- theta-alumina, vacancy–fluorine complex (V_O–F_O), charge 0, spin 1/2, on the O site with 3 Al at a mean 1.83 Å and the O site with 3 Al at a mean 1.79 Å, about C1 symmetry, nucleus: F with 3 Al at 1.92 to 2.14 Å, part of the defect, 2.14 Å from the atom with the most spin: PBEsol on HSE06 geometries net spin on the atom (in its Voronoi cell) 0.035 electrons
- zincblende zinc selenide, gold dopant on a zinc site (Au_Zn), lowest-energy configuration for each charge state: DD-r2SCAN (remark: not checked against measurements) lowest principal value of the elastic dipole (positive if it expands the crystal) (charge 0) -0.5 eV, middle principal value of the elastic dipole (positive if it expands the crystal) (charge 0) 3.7 eV, highest principal value of the elastic dipole (positive if it expands the crystal) (charge 0) 3.7 eV